First-principles data

formula; case; functional; remark; thermodynamic transition level ε(+1/0) relative to the 4H-SiC valence band maximum [eV]
a C dangling bond (backed by three Si) with added OH near the interface of SiO2 on the polar faces of 4H-SiC; 0.9 Å into the 4H-SiC from interface 2, the C face, (000-1), of 4H-SiC against SiO2; HISS; "one site in one model; a lower structure may be missing; the same calculation in HSE06 missed its lab check"; 0.02